DFT results

Q: What does r²SCAN give for V₂MoO₈ (#12) (remark: In frozen waves, with the same functional and other k-points, the mode nearest to the one at 323i cm⁻¹ lies at 301i, so that frequency is doubtful)?
A: The K0 is 168 GPa.

Q: What does r2SCAN+rVV10 give for Ba8Te4Se3S (R-3m) (at 600 K)?
A: The intragranular κ_lat along the a axis (grain size 100 nm) is 1.4 W m⁻¹ K⁻¹, the κL along b in a single 100 nm grain is 1.4 W m⁻¹ K⁻¹ and the lattice thermal conductivity along the c axis within a single 100 nm grain is 1.6 W m⁻¹ K⁻¹.

Q: What does r2SCAN+U give for σ-Ni₂P₂O₇ (#14) (remark: without LO-TO splitting)?
A: The highest-frequency Γ mode without LO–TO splitting is 1218 cm^-1.

Q: What does HSE06 with spin–orbit coupling give for holes in the valence band of GaAl₃O₆ (#148)?
A: The Seebeck coefficient α for a doping density of 1e+18/cm³ at 900 K is 866 uV/K, the Seebeck coefficient α for a doping density of 1e+19/cm³ at 900 K is 668 uV/K, the Seebeck coefficient α for a doping density of 1e+20/cm³ at 900 K is 469 uV/K and the Seebeck coefficient α for a doping density of 1e+21/cm³ at 900 K is 271 uV/K.